Computed values

Sc₂GeTe₄ [C2/m, monoclinic], point defect Pb_{Ge}, 1 of 5 replaced; r2SCAN+SOC (remark: doubtful: it includes the strain energy of another functional's geometry); substitution energy E_sub -0.69 eV
ordered Sn₀.₁₂₅Ge₀.₈₇₅ [R3, rhombohedral], point defect As_{Ge} (site 1 of 3), 1 of 28 replaced; r2SCAN+SOC (remark: doubtful: it includes the strain energy of another functional's geometry); substitution energy E_sub -0.02 eV
GaAl₂PSb₂ [Cm, monoclinic], point defect Te_{P}, 1 of 6 replaced; DFT-PBEsol (remark: doubtful); substitution energy E_sub 0.99 eV
BeSe [P4/nmm, tetragonal], point defect P_{Se}, 1 of 16 replaced; HSE06+D3(BJ) (remark: doubtful: it includes the strain energy of another functional's geometry); substitution energy E_sub 2.83 eV
Nb₅Si₃ [P6₃/mcm, hexagonal], point defect Mn_{Nb} (8-fold site), 1 of 20 replaced; PET-OMat-S (machine-learned potential); substitution energy E_sub 0.36 eV
CsLi₂H₆N₃ [Cmcm, orthorhombic], point defect Ge_{N} (5-fold site), 1 of 12 replaced; DFT-HSE06 (remark: doubtful: it includes the strain energy of another functional's geometry); substitution energy E_sub 2.26 eV
RuCu₃Al₈ [Pm3̄m, cubic], point defect Zn_{Cu}, 1 of 6 replaced; BEEF-vdW; substitution energy E_sub 0.48 eV
wurtz-kesterite Li₂ZnGeSe₄, point defect Pb_{Li} (site 1 of 2), 1 of 8 replaced; vdW-DF3-opt1 (remark: doubtful: it includes the strain energy of another functional's geometry); substitution energy E_sub 2.47 eV
Sr₅Mg [R32, rhombohedral], point defect Hf_{Sr} (next to 3 Mg and 9 Sr), 1 of 20 replaced; DFT-r2SCAN; substitution energy E_sub 2.72 eV
LiSr3Ru2O9 [P-3], Ca substituting for Sr (site 1 of 2), 1 in 9; optB88-vdW (remark: doubtful: it includes the strain energy of another functional's geometry); substitution energy E_sub 0.49 eV
hexagonal Ta₂N [P3̄1m, trigonal], point defect Pb_{Ta}, 1 of 18 replaced; rev-vdW-DF2 (remark: doubtful: it includes the strain energy of another functional's geometry); substitution energy E_sub 5.32 eV
Y₂IrNi₃ [R3̄m, rhombohedral], point defect Co_{Ir}, 1 of 4 replaced; MACE-MPA-0 (machine-learned potential); substitution energy E_sub 1.31 eV